Simulation summary

With DFT-PBEsol, we obtain for a neutral Cd vacancy in cadmium ferrite (I41/amd, No. 141) (28-atom cell, from the pure elements) an E_f of 1.96 eV.

With DFT-r2SCAN, we obtain for Sr2Ir2Sn (C2/c, No. 15) a cell parameter a of 10.23 Å, a unit-cell parameter b of 6.139 Å, a cell length c of 8.074 Å, a mass per unit volume of 9.092 g/cm³, an average distance from each atom to its closest neighbor of 2.799 Å and an interaxial angle β in the conventional cell of 102.3 degrees.